Simulation summary

According to r2SCAN+rVV10, C13H16N4O4S (space group P-1) has a dNN(C–C) of 1.35 Å and a minimum carbon–sulfur bond distance d_min of 1.70 Å.
At the r2SCAN level, Ca2PdAg6 (space group C2/m) shows a minimum palladium–silver bond distance d_min of 2.67 Å, a dNN(Ag–Ag) of 2.82 Å and a minimum calcium–palladium bond distance d_min of 2.92 Å.
At the r2SCAN level, YSc2Al2 (space group Cmcm) shows a minimum scandium–aluminum bond distance d_min of 2.91 Å and a minimum yttrium–aluminum bond distance d_min of 3.04 Å.
According to r2SCAN, CaPdPtIn₅ (space group Imm2) has a minimum palladium–indium bond distance d_min of 2.64 Å, a minimum platinum–indium bond distance d_min of 2.67 Å and a minimum calcium–platinum bond distance d_min of 3.30 Å.
At the r2SCAN level, Rb₃BaMg₂F₉ (space group P3̄m1) shows a minimum magnesium–fluorine bond distance d_min of 1.97 Å, a minimum barium–fluorine bond distance d_min of 2.53 Å and a minimum rubidium–fluorine bond distance d_min of 2.86 Å.
According to r2SCAN, Cu₂Zn₂Ga (space group C2/m) has a dNN(Zn–Zn) of 2.55 Å, a minimum copper–zinc bond distance d_min of 2.59 Å and a minimum copper–gallium bond distance d_min of 2.60 Å.
At the r2SCAN level, PuPoO₄ (space group I4₁/amd) shows a minimum polonium–oxygen bond distance d_min of 2.35 Å and a minimum plutonium–oxygen bond distance d_min of 2.35 Å.
At the r2SCAN level, CoCu₅ (space group C2/m) shows a dNN(Co–Co) of 2.51 Å and a dNN(Cu–Cu) of 2.51 Å.
At the r2SCAN+U level, RbBa₂Ni₂F₉ (space group R3m) shows a minimum nickel–fluorine bond distance d_min of 1.95 Å, a minimum barium–fluorine bond distance d_min of 2.68 Å and a minimum rubidium–fluorine bond distance d_min of 2.85 Å.
According to r2SCAN, Tl₂Ni₂US₄ (space group C2/m) has a minimum nickel–sulfur bond distance d_min of 2.28 Å, a minimum uranium–sulfur bond distance d_min of 2.67 Å and a minimum thallium–sulfur bond distance d_min of 3.18 Å.
According to r2SCAN, YPbSn (space group Cmcm) has a dNN(Sn–Sn) of 3.01 Å, a dNN(Pb–Pb) of 3.15 Å and a minimum yttrium–tin bond distance d_min of 3.20 Å.
At the r2SCAN+rVV10 level, CrNb₂Te₆ (space group P1̄) shows a minimum chromium–tellurium bond distance d_min of 2.69 Å and a minimum niobium–tellurium bond distance d_min of 2.73 Å.
At the r2SCAN level, CaLaNiCu (space group Amm2) shows a minimum nickel–copper bond distance d_min of 2.52 Å, a minimum lanthanum–nickel bond distance d_min of 2.98 Å and a minimum calcium–copper bond distance d_min of 3.01 Å.
At the r2SCAN level, Cs2In7Bi (space group P-4m2) shows a dNN(In–In) of 2.96 Å, a minimum indium–bismuth bond distance d_min of 3.11 Å and a minimum cesium–indium bond distance d_min of 3.96 Å.
At the r2SCAN level, VNiPt4 (space group Cmmm) shows a minimum nickel–platinum bond distance d_min of 2.59 Å and a minimum vanadium–platinum bond distance d_min of 2.59 Å.
At the r2SCAN level, Zr₆AuAl (space group P4/mmm) shows a minimum zirconium–aluminum bond distance d_min of 3.08 Å, a minimum zirconium–gold bond distance d_min of 3.08 Å and a dNN(Zr–Zr) of 3.08 Å.
According to r2SCAN, ZrZnGa (space group P6̄m2) has a minimum zinc–gallium bond distance d_min of 2.46 Å and a minimum zirconium–zinc bond distance d_min of 2.95 Å.
At the r2SCAN level, La₂YCu₂Ga₂ (space group R3̄m) shows a minimum copper–gallium bond distance d_min of 2.53 Å, a minimum yttrium–copper bond distance d_min of 3.03 Å and a minimum lanthanum–gallium bond distance d_min of 3.11 Å.
At the r2SCAN level, Y₄CoAu₃ (space group P4/mmm) shows a minimum yttrium–cobalt bond distance d_min of 3.00 Å and a minimum yttrium–gold bond distance d_min of 3.09 Å.
At the r2SCAN level, MnPd₂Au₆ (space group C2/m) shows a minimum manganese–gold bond distance d_min of 2.80 Å, a minimum palladium–gold bond distance d_min of 2.81 Å and a dNN(Au–Au) of 2.85 Å.
According to r2SCAN, VMn₂Ru₃ (space group P4/mmm) has a minimum vanadium–ruthenium bond distance d_min of 2.56 Å and a minimum manganese–ruthenium bond distance d_min of 2.59 Å.
At the r2SCAN level, K₃CoRh₂Se₆ (space group C2/m) shows a minimum cobalt–selenium bond distance d_min of 2.45 Å, a minimum rhodium–selenium bond distance d_min of 2.53 Å and a minimum potassium–selenium bond distance d_min of 3.21 Å.
At the r2SCAN+U level, Be₃Mn₄Ge₃O₁₂Se (space group P4̄3n) shows a minimum beryllium–oxygen bond distance d_min of 1.64 Å, a minimum germanium–oxygen bond distance d_min of 1.75 Å, a minimum manganese–oxygen bond distance d_min of 2.06 Å and a minimum manganese–selenium bond distance d_min of 2.56 Å.
According to r2SCAN, Ti₃Ni₇ (space group P1̄) has a dNN(Ni–Ni) of 2.36 Å and a minimum titanium–nickel bond distance d_min of 2.45 Å.
At the r2SCAN+rVV10 level, Pd₃As₂S₈ (space group P3̄m1) shows a minimum arsenic–sulfur bond distance d_min of 2.04 Å and a minimum palladium–sulfur bond distance d_min of 2.35 Å.
At the r2SCAN level, TlB₃O₆ (space group C2) shows a minimum boron–oxygen bond distance d_min of 1.33 Å and a minimum thallium–oxygen bond distance d_min of 2.22 Å.
According to r2SCAN+rVV10, K₂TeS₃ (space group P2₁/c) has a minimum tellurium–sulfur bond distance d_min of 2.35 Å and a minimum potassium–sulfur bond distance d_min of 3.12 Å.
According to r2SCAN+rVV10, CsScV2S7 (space group C2) has a minimum vanadium–sulfur bond distance d_min of 2.10 Å, a minimum scandium–sulfur bond distance d_min of 2.57 Å and a minimum cesium–sulfur bond distance d_min of 3.46 Å.
At the r2SCAN level, Mg5In2Si2 (space group Cmce) shows a dNN(Si–Si) of 2.33 Å, a minimum magnesium–silicon bond distance d_min of 2.68 Å and a minimum magnesium–indium bond distance d_min of 3.01 Å.
At the r2SCAN level, LaScGa₃ (space group Cmcm) shows a dNN(Ga–Ga) of 2.43 Å, a minimum scandium–gallium bond distance d_min of 2.81 Å and a minimum lanthanum–gallium bond distance d_min of 3.23 Å.
At the r2SCAN level, W2N3 (space group P31) shows a minimum tungsten–nitrogen bond distance d_min of 1.97 Å.
According to r2SCAN, K₃TmSi₂O₇ (space group P6₃/mcm) has a minimum silicon–oxygen bond distance d_min of 1.62 Å, a minimum thulium–oxygen bond distance d_min of 2.20 Å and a minimum potassium–oxygen bond distance d_min of 2.73 Å.